## tetragonal VO(PO4) (vanadyl phosphate) (space group P4/nmm)
r2SCAN+rVV10 shifted to the HSE06 gap results
photon energy hν at the 1 per micron onset of direct absorption: 3.32 eV
calculated onset–gap separation (E_onset − E_gap): 0.33 eV
photon energy hν at the 10 per micron onset of direct absorption: 3.56 eV
optical absorption coefficient for vertical transitions at a wavelength of 589 nm: 0.00 per μm
photovoltaic efficiency limit of a 0.5 μm film from direct optical transitions: 1.9 %

## barite (barium sulfate)
r2SCAN shifted to the HSE06 gap results
photon energy hν at the 1 per micron onset of direct absorption: 8.50 eV
calculated onset–gap separation (E_onset − E_gap): 0.38 eV
photon energy hν at the 10 per micron onset of direct absorption: 8.76 eV
optical absorption coefficient for vertical transitions at a wavelength of 589 nm: 0.00 per μm
photovoltaic efficiency limit of a 0.5 μm film from direct optical transitions: 0.0 %

## monoclinic Ra2SrPuO6 (space group P2_1/c)
r2SCAN shifted to the HSE06 gap results
photon energy hν at the 1 per micron onset of direct absorption: 3.01 eV
calculated onset–gap separation (E_onset − E_gap): 0.17 eV
photon energy hν at the 10 per micron onset of direct absorption: 4.31 eV
optical absorption coefficient for vertical transitions at a wavelength of 589 nm: 0.00 per μm
photovoltaic efficiency limit of a 0.5 μm film from direct optical transitions: 1.9 %

## monoclinic KBC3F5 (space group P2_1/c)
r2SCAN shifted to the HSE06 gap results
photon energy hν at the 1 per micron onset of direct absorption: 5.30 eV
calculated onset–gap separation (E_onset − E_gap): 0.11 eV
photon energy hν at the 10 per micron onset of direct absorption: 5.31 eV
optical absorption coefficient for vertical transitions at a wavelength of 589 nm: 0.00 per μm
photovoltaic efficiency limit of a 0.5 μm film from direct optical transitions: 0.0 %

## BaPr2NiO5 (space group Immm)
r2SCAN+U shifted to the HSE06 gap results
remark: 4f levels left out
photon energy hν at the 1 per micron onset of direct absorption: 4.31 eV
calculated onset–gap separation (E_onset − E_gap): 0.82 eV
photon energy hν at the 10 per micron onset of direct absorption: 4.97 eV
optical absorption coefficient for vertical transitions at a wavelength of 589 nm: 0.00 per μm
photovoltaic efficiency limit of a 0.5 μm film from direct optical transitions: 0.1 %

## K2CrO3(SO4) (space group P21/c)
r2SCAN shifted to the HSE06 gap results
photon energy hν at the 1 per micron onset of direct absorption: 4.07 eV
calculated onset–gap separation (E_onset − E_gap): 0.04 eV
photon energy hν at the 10 per micron onset of direct absorption: 4.55 eV
optical absorption coefficient for vertical transitions at a wavelength of 589 nm: 0.00 per μm
photovoltaic efficiency limit of a 0.5 μm film from direct optical transitions: 0.0 %

## monoclinic C14H15NO (space group Pc)
r2SCAN+rVV10 shifted to the HSE06 gap results
photon energy hν at the 1 per micron onset of direct absorption: 4.40 eV
calculated onset–gap separation (E_onset − E_gap): 0.01 eV
photon energy hν at the 10 per micron onset of direct absorption: 4.76 eV
optical absorption coefficient for vertical transitions at a wavelength of 589 nm: 0.00 per μm
photovoltaic efficiency limit of a 0.5 μm film from direct optical transitions: 0.0 %

## monoclinic NiP2O6 (nickel metaphosphate) (space group C2/c)
r2SCAN+U shifted to the HSE06 gap results
photon energy hν at the 1 per micron onset of direct absorption: 6.09 eV
calculated onset–gap separation (E_onset − E_gap): 0.14 eV
photon energy hν at the 10 per micron onset of direct absorption: 6.84 eV
optical absorption coefficient for vertical transitions at a wavelength of 589 nm: 0.00 per μm
photovoltaic efficiency limit of a 0.5 μm film from direct optical transitions: 0.0 %

## monoclinic MnAuO3 (space group P2_1/m)
r2SCAN+U shifted to the HSE06 gap results
photon energy hν at the 1 per micron onset of direct absorption: 3.01 eV
calculated onset–gap separation (E_onset − E_gap): 0.24 eV
photon energy hν at the 10 per micron onset of direct absorption: 3.63 eV
optical absorption coefficient for vertical transitions at a wavelength of 589 nm: 0.00 per μm
photovoltaic efficiency limit of a 0.5 μm film from direct optical transitions: 4.3 %

## orthorhombic CsCdHSe2 (space group Cmme)
r2SCAN+rVV10 shifted to the HSE06 gap results
photon energy hν at the 1 per micron onset of direct absorption: 3.09 eV
calculated onset–gap separation (E_onset − E_gap): 0.15 eV
photon energy hν at the 10 per micron onset of direct absorption: 3.83 eV
optical absorption coefficient for vertical transitions at a wavelength of 589 nm: 0.00 per μm
photovoltaic efficiency limit of a 0.5 μm film from direct optical transitions: 3.6 %

## C7H11N3O3 (space group P-1)
r2SCAN+rVV10 shifted to the HSE06 gap results
photon energy hν at the 1 per micron onset of direct absorption: 2.79 eV
calculated onset–gap separation (E_onset − E_gap): 0.04 eV
photon energy hν at the 10 per micron onset of direct absorption: 2.83 eV
optical absorption coefficient for vertical transitions at a wavelength of 589 nm: 0.00 per μm
photovoltaic efficiency limit of a 0.5 μm film from direct optical transitions: 5.1 %

## monoclinic KCuMgS2 (space group P2/c)
r2SCAN shifted to the HSE06 gap results
photon energy hν at the 1 per micron onset of direct absorption: 3.87 eV
calculated onset–gap separation (E_onset − E_gap): 0.22 eV
photon energy hν at the 10 per micron onset of direct absorption: 4.47 eV
optical absorption coefficient for vertical transitions at a wavelength of 589 nm: 0.00 per μm
photovoltaic efficiency limit of a 0.5 μm film from direct optical transitions: 0.2 %